Calculated properties

Compound	Symmetry	System	Functional	Remark	Result
SnHfSe$_4$	C2/m, #12	-	PBE+D3(BJ)	doubtful	density of states within about 0.4 eV of the Fermi level 0.231 states/eV per atom
Hf2IrPtSi2	Pmc21	neutral Si vacancy (site 2 of 2), 24-atom cell	r²SCAN	-	density of states within about 0.4 eV of the Fermi level 0.449 states/eV per atom
MnBa$_2$O$_3$	C2/c, #15	Ga substituting for Mn, 1 in 4	GGA-PBE	not the ground state	lattice constant a 5.811 Å; lattice constant b 11.64 Å; lattice constant c 12.85 Å; mean distance from the doped site to its 4 nearest neighbours 1.887 Å; change in volume per atom -0.573 %
Al$_3$Cu(010) surface	C2/m, #12	8.4 Å film	GGA-PBE	-	work function 4.05 eV